Computed values

## rock-salt barium polonide
r²SCAN results
conduction-band effective mass: 0.37 m_e